Calculated properties

At the mBJ level, α-Ge$_{3}$N$_{4}$ shows a calculated minimum direct band gap of 3.719 eV.
At the HSE03 level, InGa2Al3N6 (P3m1) shows a calculated minimum direct band gap of 2.192 eV.
At the HSE06@PBE level, Ge5SiN8 (Pm) (+1.5% uniaxial strain along [010]) shows a calculated minimum direct band gap of 3.670 eV.
At the PBEsol level, Cs2PbSe3 (C2/m) shows a calculated minimum direct band gap of 0.950 eV.
At the PBEsol level, a nanosheet of SnBiSbTe$_{4}$ (+3% uniaxial strain in its plane, at right angles to a shortest lattice vector) shows a calculated minimum direct band gap of 0.817 eV.
According to PBE, Mg$_{2}$AsI (R3m) has a calculated minimum direct band gap of 0.789 eV.
According to GW (G0W0@PBE), ScInN$_{2}$ (R$\bar{3}$m) (+2.4% uniaxial strain along [1-100]) has a calculated minimum direct band gap of 2.801 eV.
At the LDA level, wurtzite AlN (P63mc) (at 12 GPa) shows a calculated minimum direct band gap of 4.515 eV. Experimentally, AlN (2H, P63mc) at ambient pressure has a band gap of 6.2 eV (300 K).
According to HSE06@PBE, SiS2-type BeBr$_{2}$ has a calculated minimum direct band gap of 6.640 eV.
According to r²SCAN+D3(BJ), CdMgSn$_{2}$O$_{6}$ (R3) (-2.4% biaxial strain in the (11-20) plane) has a calculated minimum direct band gap of 2.335 eV.
According to GLLB-SC, ZrSSe (P3m1) has a calculated minimum direct band gap of 2.076 eV.
According to HSE06@PBE, SnSSe (Cm) (-1% uniaxial strain along [010]) has a calculated minimum direct band gap of 1.417 eV.